Computed values

ZnO (space group P63mc) doped with 1.2×10²¹ cm⁻³ Tl (2.78% of the Zn sublattice), without spin-orbit coupling, periodic arrangement of neutral dopant atoms, undoped bulk r2SCAN cell dimensions by LAK on r2SCAN geometries (remark: not checked against measurements; its carriers are neither clearly free nor bound) → mean energy of the majority-spin Tl s level in the conduction band (above the valence band edge) 1.49 eV, bottom of the majority-spin Tl s level in the conduction band (above the valence band edge) 1.30 eV, top of the majority-spin Tl s level in the conduction band (above the valence band edge) 1.59 eV, filling of the majority-spin Tl s level in the conduction band 91 %, share on Tl of the majority-spin Tl s level in the conduction band 31 %